Calculated properties

| crystal | system | functional | central Si atomic charge (IAO) [e] | charge of the departing Si atom in the intrinsic atomic orbital basis [e] |
|---|---|---|---|---|
| second intermediate in the aqueous cleavage of the Si-Si bond of SiH(OSiH3)2-SiH3 (a cluster model of silicon's native oxide) by water (helped by NH3) | 3 further explicit waters, etchant at 1 mol/L, associative path; at this point: with the bond broken and a new group on the center | ωB97M-V/SMD//B3LYP-D4 | 1.68 | -0.22 |